Simulation summary

compound & symmetry & theory & result \\
\hline
InMgBO$_4$ warwickite & - & r²SCAN & ρ 5.07 g/cc; energy relative to the most stable decomposition products 6 meV per atom; atomisation energy per atom 5.58 eV per atom \\
Ag2HgGeTe4 & I-42m & r²SCAN+rVV10 & shear modulus 13 GPa; tensile modulus 36 GPa \\
TaIr3Pd2 & P4mm & r²SCAN & shear modulus 141 GPa; tensile modulus 361 GPa \\
Al$_6$ZnOs$_4$Si & #1 & r²SCAN & calculated VBM–CBM gap 0.77 eV \\